Relaxed structures from a DFT study of these cases:
- a C dangling bond (backed by three Si) with added O near the interface of SiO2 on the polar faces of 4H-SiC
- a C dangling bond (backed by three Si) near the interface of SiO2 on the polar faces of 4H-SiC

They can include metastable forms and reference structures, such as a clean host or a free molecule. Learned potentials proposed many of the starting structures, and made any amorphous part.

A periodic cell (C91H7O64Si120, charge +2, net moment 1 μB), relaxed in HSE06:
282
Lattice="11.0972 0 0 -0.4268 11.089 0 -0.8096 0.6209 25.9901" pbc="T T T"
C 4.055 4.652 0.505
C 3.163 7.638 0.615
C 7.961 1.068 0.738
C 4.933 1.651 0.658
C 0.973 5.317 0.724
C 6.156 6.879 0.708
C 0.166 8.276 0.736
C 8.268 9.049 0.702
C 10.853 0.128 0.769
C 1.884 2.399 0.769
C 10.008 3.074 0.806
C 7.029 3.91 0.787
C 9.176 6.089 0.801
C 5.299 9.833 0.788
C 2.31 10.583 0.757
Si 3.628 2.916 1.239
Si 2.759 5.864 1.18
Si 5.73 5.146 1.297
Si 4.883 8.101 1.335
Si 7.021 10.355 1.278
Si 1.457 0.684 1.394
Si 6.591 2.195 1.362
Si 0.602 3.583 1.403
Si 8.726 4.325 1.413
Si 7.842 7.341 1.359
Si 1.993 8.864 1.38
Si 9.899 9.584 1.426
Si 4.039 11.068 1.369
Si 9.623 1.391 1.512
Si -0.253 6.493 1.509
C 2.747 5.856 3.13
C 6.591 2.167 3.246
C 3.617 2.913 3.167
C 5.724 5.126 3.199
C 7.872 7.332 3.238
C 4.872 8.085 3.219
C 1.893 8.814 3.235
C 7.03 10.328 3.197
C 4.029 11.05 3.245
C 1.464 0.683 3.268
C 9.599 1.403 3.344
C 0.615 3.623 3.275
C 8.731 4.372 3.279
C -0.227 6.584 3.321
C 9.999 9.529 3.271
Si 5.305 3.402 3.849
Si 2.34 4.136 3.832
Si 4.447 6.352 3.83
Si 6.587 8.586 3.841
Si 6.166 0.447 3.869
Si 3.183 1.196 3.862
Si 0.207 1.909 3.934
Si 8.29 2.646 3.905
Si 10.436 4.839 3.92
Si 7.428 5.607 3.865
Si 1.502 7.077 3.866
Si 9.565 7.814 3.906
Si 3.613 9.324 3.873
Si 0.618 10.049 3.89
Si 8.712 10.774 3.915
C 5.309 3.393 5.747
C 2.336 4.136 5.741
C 4.45 6.353 5.731
C 6.587 8.577 5.738
C 6.166 0.432 5.758
C 3.18 1.185 5.758
C 0.197 1.909 5.804
C 8.293 2.645 5.783
C 10.437 4.859 5.788
C 7.438 5.608 5.755
C 1.488 7.085 5.752
C 9.58 7.819 5.778
C 3.601 9.317 5.759
C 0.618 10.04 5.773
C 8.722 10.769 5.789
Si 1.481 0.68 6.405
Si 9.577 1.413 6.401
Si 6.58 2.153 6.387
Si 3.61 2.902 6.387
Si 0.635 3.637 6.398
Si 8.72 4.372 6.387
Si 5.725 5.119 6.367
Si 2.758 5.854 6.384
Si -0.223 6.59 6.383
Si 7.86 7.338 6.37
Si 4.879 8.079 6.367
Si 1.903 8.81 6.393
Si 10.009 9.544 6.402
Si 7.009 10.291 6.396
Si 4.033 11.041 6.391
C 7.863 7.343 8.248
C 1.479 0.678 8.287
C 9.576 1.411 8.276
C 6.579 2.144 8.271
C 3.611 2.893 8.28
C 0.633 3.636 8.279
C 8.726 4.37 8.265
C 5.724 5.118 8.254
C 2.752 5.853 8.275
C -0.222 6.591 8.258
C 4.88 8.079 8.257
C 1.901 8.807 8.278
C 10.013 9.547 8.28
C 7.01 10.295 8.282
C 4.032 11.035 8.285
Si 9.158 6.114 8.846
Si 7.87 0.931 8.917
Si 4.882 1.664 8.944
Si 1.91 2.406 8.921
Si 10.022 3.13 8.885
Si 7 3.87 8.857
Si 4.019 4.615 8.901
Si 1.048 5.358 8.913
Si 6.154 6.849 8.871
Si 3.183 7.577 8.909
Si 0.195 8.309 8.905
Si 8.296 9.068 8.887
Si 5.304 9.798 8.915
Si 2.331 10.532 8.913
Si -0.661 11.277 8.904
C 6.993 3.865 10.727
C 9.152 6.118 10.714
C 7.878 0.935 10.821
C 1.913 2.408 10.816
C 10.025 3.124 10.775
C 4.01 4.612 10.803
C 1.046 5.35 10.816
C 6.153 6.85 10.763
C 3.187 7.576 10.81
C 0.19 8.294 10.795
C 8.297 9.078 10.777
C 5.306 9.797 10.815
C 2.33 10.529 10.796
C -0.66 11.279 10.787
C 4.886 1.662 10.876
Si 8.716 4.375 11.219
Si 5.724 5.107 11.317
Si 7.873 7.35 11.317
Si 1.478 0.677 11.402
Si 9.591 1.411 11.448
Si 0.624 3.621 11.445
Si 2.751 5.858 11.446
Si -0.253 6.561 11.417
Si 1.896 8.807 11.416
Si 10.02 9.55 11.389
Si 7.011 10.299 11.431
Si 6.613 2.165 11.469
Si 3.6 2.903 11.501
Si 4.886 8.081 11.451
Si 4.02 11.007 11.48
C 8.686 4.395 13.042
C 5.736 5.11 13.209
C 7.874 7.347 13.233
C 1.488 0.673 13.252
C 2.767 5.87 13.347
C -0.283 6.508 13.33
C 1.876 8.8 13.284
C 10.019 9.541 13.255
C 7.014 10.3 13.314
C 9.609 1.411 13.381
C 6.651 2.179 13.411
C 0.608 3.602 13.351
Si 7.449 5.614 13.443
C 4.902 8.076 13.386
C 4.02 10.987 13.398
C 3.604 2.93 13.467
Si 9.602 7.808 13.843
Si 10.307 4.736 13.91
Si 4.504 6.337 13.911
Si 1.421 7.086 13.905
Si 6.623 8.578 13.948
Si 0.622 10.047 13.878
Si 8.735 10.754 13.917
Si 6.163 0.433 13.974
Si 3.165 1.149 13.963
Si 0.241 1.861 13.978
Si 8.425 2.775 13.951
Si 5.371 3.418 13.96
Si 2.257 4.197 14.029
Si 3.543 9.23 14.036
C 9.354 3.813 15.291
H 1.269 7.166 15.351
O 4.796 6.177 15.518
O 9.489 7.91 15.462
O 0.668 10.209 15.516
O 8.732 10.493 15.544
O 6.061 0.423 15.582
O 2.952 1.024 15.585
O 0.433 1.648 15.631
O 5.619 3.698 15.56
O 1.945 4.499 15.627
O 6.969 8.563 15.563
O 3.326 8.93 15.644
Si 8.462 8.992 16.124
Si 1.528 0.537 16.214
H 9.282 3.934 16.366
Si 5.188 4.944 16.509
H 10.384 1.759 17.104
Si 2.384 5.125 17.073
O 2.449 6.738 17.07
Si 3.071 8.24 17.113
Si 6.213 0.725 17.153
O 7.444 1.75 17.321
O 3.864 4.533 17.324
O 4.876 1.44 17.728
O 6.241 5.322 17.657
O 8.726 8.917 17.684
O 4.526 8.179 17.794
O 1.214 11.486 17.808
O 6.065 10.382 17.859
O 10.004 1.526 17.958
O 2.066 9.09 18.048
O 1.502 4.577 18.305
Si 8.589 2.131 18.395
O 8.686 3.756 18.51
O 8.925 6.452 18.705
Si 5.567 9.056 18.651
Si 8.375 7.961 18.939
Si 1.464 10.312 18.927
Si 4.536 2.206 19.12
O 6.767 8.057 19.058
O 2.973 2.586 19.237
Si 5.852 5.039 19.252
O 5.46 3.482 19.366
Si 8.669 5.05 19.49
Si 1.871 3.687 19.626
O 0.053 10.014 19.636
H 4.792 5.921 19.729
O 8.154 1.434 19.785
O 4.849 9.555 19.991
O 7.194 5.213 20.135
O 2.496 10.654 20.146
O 0.511 2.995 20.162
O 4.946 1.164 20.273
O 9.057 8.562 20.257
O 9.756 4.82 20.653
Si 4.04 10.767 20.658
Si 10.091 9.668 20.804
O 2.438 4.617 20.855
Si 8.667 1.133 21.279
Si -0.524 3.569 21.28
O 9.232 10.942 21.311
O 9.545 2.422 21.736
O 1.045 6.651 21.715
Si 1.652 5.209 22.145
O -0.211 9.002 22.052
O 7.344 0.912 22.213
O 4.489 10.689 22.215
O 0.412 4.185 22.473
Si 0.231 7.618 22.724
Si 5.604 11.525 23.051
O 10.002 6.798 23.218
O 2.535 5.456 23.485
O 5.223 1.576 23.836
O 1.261 7.864 23.956
O 8.822 4.495 24.132
O 4.175 3.723 24.267
O 5.062 6.032 24.315
O 3.978 8.263 24.295
O 6.709 8.259 24.31
O 2.352 10.139 24.335
O 8.657 10.476 24.328
O 6.113 10.646 24.304
O -0.009 11.32 24.332
O 2.631 1.619 24.39
O 9.767 2.091 24.353
Si 9.596 5.902 24.477
Si 3.68 5.189 24.593
Si 2.459 8.585 24.733
Si 4.094 2.221 24.755
Si 5.334 7.544 24.824
Si 7.303 9.712 24.823
Si 1.489 11.357 24.892
Si 9.621 11.676 24.879
Si 8.783 3.158 25.066
O -0.1 5.703 25.323
O 7.444 2.165 25.358
O 8.54 6.759 25.381
O -0.686 8.817 25.481
H 0.988 3.029 25.665
H 6.252 4.517 25.683
H 4.466 10.466 25.685

A periodic cell (C91H7O64Si120, charge -1), relaxed in HSE06:
282
Lattice="11.0972 0 0 -0.4268 11.089 0 -0.8096 0.6209 25.9901" pbc="T T T"
C 4.051 4.646 0.512
C 3.172 7.63 0.643
C 4.941 1.645 0.675
C 0.965 5.314 0.733
C 6.153 6.88 0.728
C 8.258 9.058 0.723
C 10.852 0.128 0.774
C 7.949 1.068 0.762
C 1.88 2.399 0.778
C 10.002 3.065 0.81
C 7.019 3.904 0.807
C 9.172 6.071 0.824
C 5.289 9.833 0.803
C 2.316 10.603 0.769
C 0.145 8.31 0.898
Si 3.625 2.91 1.24
Si 2.744 5.877 1.176
Si 5.726 5.148 1.305
Si 4.861 8.098 1.349
Si 1.845 8.837 1.25
Si 7.017 10.343 1.284
Si 1.458 0.674 1.392
Si 6.588 2.192 1.384
Si 0.599 3.596 1.395
Si 8.725 4.333 1.404
Si -0.237 6.596 1.442
Si 7.853 7.339 1.36
Si 9.966 9.526 1.408
Si 4.018 11.059 1.378
Si 9.632 1.373 1.506
C 2.748 5.859 3.134
C 3.618 2.914 3.174
C 5.722 5.127 3.21
C 7.875 7.335 3.247
C 4.88 8.089 3.236
C 1.931 8.833 3.239
C 7.03 10.33 3.207
C 1.466 0.684 3.275
C 9.599 1.402 3.346
C 6.59 2.17 3.266
C 0.614 3.624 3.276
C 8.732 4.374 3.279
C -0.223 6.589 3.304
C 9.991 9.542 3.29
C 4.036 11.054 3.26
Si 2.338 4.144 3.822
Si 4.443 6.36 3.828
Si 1.503 7.111 3.837
Si 6.59 8.587 3.841
Si 6.166 0.443 3.872
Si 3.182 1.192 3.861
Si 0.209 1.908 3.926
Si 8.298 2.649 3.898
Si 5.304 3.404 3.853
Si 10.444 4.864 3.897
Si 7.434 5.612 3.859
Si 9.582 7.82 3.892
Si 3.602 9.322 3.873
Si 0.634 10.029 3.874
Si 8.722 10.766 3.912
C 2.343 4.138 5.739
C 4.453 6.357 5.736
C 1.495 7.087 5.749
C 6.592 8.579 5.745
C 6.17 0.43 5.767
C 3.184 1.186 5.769
C 0.2 1.909 5.803
C 8.297 2.645 5.781
C 5.31 3.395 5.755
C 10.442 4.862 5.779
C 7.44 5.609 5.754
C 9.585 7.819 5.779
C 3.615 9.319 5.776
C 0.622 10.042 5.781
C 8.721 10.77 5.794
Si 1.481 0.678 6.402
Si 9.579 1.408 6.389
Si 6.585 2.15 6.379
Si 3.611 2.905 6.388
Si 0.64 3.641 6.38
Si 8.728 4.375 6.374
Si 5.727 5.125 6.362
Si 2.76 5.859 6.379
Si -0.212 6.592 6.367
Si 7.866 7.341 6.363
Si 4.886 8.081 6.372
Si 1.91 8.811 6.384
Si 10.013 9.545 6.397
Si 7.014 10.29 6.4
Si 4.037 11.038 6.394
C 5.727 5.123 8.248
C -0.21 6.593 8.249
C 7.863 7.343 8.242
C 1.48 0.681 8.296
C 9.578 1.402 8.263
C 6.582 2.137 8.265
C 3.614 2.896 8.29
C 0.646 3.639 8.261
C 8.732 4.368 8.255
C 2.76 5.852 8.282
C 4.889 8.074 8.272
C 1.909 8.808 8.282
C 10.012 9.546 8.287
C 7.014 10.29 8.294
C 4.036 11.033 8.294
Si 10.042 3.116 8.848
Si 6.992 3.868 8.835
Si 9.165 6.126 8.823
Si 7.875 0.928 8.916
Si 4.883 1.663 8.94
Si 1.911 2.411 8.923
Si 4.034 4.619 8.916
Si 1.054 5.357 8.908
Si 6.165 6.842 8.888
Si 3.19 7.576 8.914
Si 0.2 8.311 8.899
Si 8.298 9.056 8.902
Si 5.309 9.794 8.922
Si 2.333 10.532 8.914
Si -0.663 11.276 8.907
C 10.054 3.099 10.71
C 6.984 3.854 10.687
C 9.164 6.127 10.673
C 7.879 0.93 10.828
C 1.909 2.416 10.831
C 4.039 4.616 10.824
C 1.054 5.349 10.819
C 6.167 6.837 10.786
C 3.195 7.574 10.822
C 0.195 8.302 10.791
C 8.297 9.052 10.798
C 5.31 9.791 10.828
C 2.328 10.531 10.805
C -0.667 11.281 10.801
C 4.881 1.657 10.871
Si 8.734 4.361 11.089
Si 1.473 0.682 11.405
Si 6.607 2.17 11.45
Si 5.772 5.099 11.386
Si 2.766 5.85 11.45
Si -0.256 6.567 11.393
Si 7.884 7.305 11.384
Si 1.899 8.805 11.415
Si 10.015 9.548 11.392
Si 7.022 10.285 11.438
Si 9.588 1.431 11.453
Si 3.602 2.908 11.498
Si 0.605 3.627 11.453
Si 4.902 8.066 11.461
Si 4.022 11.004 11.478
C 8.74 4.34 12.813
C 1.477 0.681 13.262
C 5.819 5.083 13.267
C -0.283 6.533 13.293
C 7.903 7.27 13.279
C 1.88 8.798 13.29
C 10.018 9.56 13.262
C 7.022 10.281 13.327
C 9.583 1.454 13.433
C 6.622 2.179 13.383
C 0.564 3.628 13.406
C 2.786 5.862 13.355
C 4.921 8.057 13.404
C 4.02 10.982 13.402
C 3.583 2.924 13.46
Si 10.195 4.794 13.84
Si 7.64 5.438 13.788
Si 9.598 7.815 13.839
Si 8.357 2.884 13.872
Si 4.557 6.299 13.918
Si 1.422 7.074 13.89
Si 0.619 10.048 13.878
Si 8.73 10.773 13.931
Si 6.171 0.429 13.962
Si 3.162 1.149 13.959
Si 0.227 1.875 13.99
Si 5.35 3.417 13.957
Si 2.246 4.199 14.034
Si 6.666 8.526 13.955
Si 3.557 9.215 14.031
C 8.722 4.409 15.13
H 1.262 7.145 15.337
O 4.794 6.16 15.547
O 9.543 7.937 15.47
O 0.671 10.212 15.522
O 6.066 0.425 15.577
O 2.952 1.026 15.589
O 0.431 1.656 15.65
O 5.512 3.628 15.587
O 1.987 4.484 15.649
O 6.994 8.553 15.585
O 3.329 8.932 15.649
O 8.736 10.501 15.561
Si 8.489 8.99 16.124
Si 1.529 0.539 16.215
H 8.705 4.449 16.215
Si 5.18 4.911 16.515
Si 6.219 0.725 17.142
H 10.392 1.762 17.068
Si 2.392 5.128 17.086
O 2.437 6.742 17.082
Si 3.078 8.235 17.107
O 7.447 1.75 17.32
O 3.871 4.566 17.393
O 4.884 1.433 17.732
O 6.26 5.268 17.654
O 8.748 8.913 17.69
O 4.533 8.169 17.792
O 1.222 11.477 17.813
O 10.015 1.526 17.924
O 6.067 10.382 17.857
O 2.083 9.087 18.054
O 1.495 4.571 18.308
Si 8.606 2.123 18.383
O 8.698 3.745 18.511
Si 5.573 9.052 18.643
O 8.928 6.441 18.707
Si 8.388 7.955 18.938
Si 1.473 10.304 18.933
Si 4.534 2.19 19.126
O 6.777 8.057 19.05
O 2.97 2.569 19.224
Si 5.861 5.015 19.246
O 5.456 3.464 19.394
Si 8.68 5.036 19.491
Si 1.87 3.673 19.622
O 0.062 9.995 19.637
H 4.815 5.915 19.721
O 8.185 1.402 19.765
O 4.851 9.544 19.983
O 0.507 2.975 20.143
O 7.202 5.194 20.131
O 2.503 10.64 20.155
O 4.941 1.147 20.275
O 9.067 8.545 20.259
O 9.767 4.804 20.649
Si 4.049 10.75 20.676
O 2.443 4.587 20.849
Si -0.986 9.64 20.82
Si 8.677 1.106 21.274
Si -0.518 3.546 21.277
O 9.249 10.918 21.305
O 9.545 2.404 21.713
O 1.021 6.594 21.695
O -0.182 8.962 22.044
O 7.345 0.892 22.18
Si 1.657 5.175 22.152
O 4.519 10.664 22.218
O 0.424 4.136 22.465
Si 0.255 7.579 22.743
Si 5.626 11.511 23.069
O 10.013 6.779 23.225
O 2.551 5.385 23.473
O 5.237 1.572 23.817
O 1.356 7.773 23.892
O 8.81 4.492 24.142
O 0.01 11.516 24.244
O 9.648 2.036 24.337
O 4.224 3.717 24.293
O 5.034 6.059 24.312
O 3.964 8.307 24.336
O 6.691 8.26 24.323
O 2.296 10.126 24.315
O 8.716 10.401 24.349
O 6.173 10.658 24.307
O 2.678 1.592 24.393
Si 9.601 5.895 24.504
Si 3.686 5.173 24.616
Si 4.118 2.208 24.776
Si 2.413 8.587 24.783
Si 5.306 7.566 24.853
Si 7.335 9.691 24.86
Si 1.462 11.353 24.907
Si 9.644 11.648 24.892
Si 8.748 3.148 25.08
O -0.09 5.654 25.315
O 7.374 2.206 25.382
O 8.578 6.79 25.387
O -0.014 9.208 25.641
H 0.989 3.021 25.674
H 6.234 4.501 25.703
H 4.447 10.457 25.701
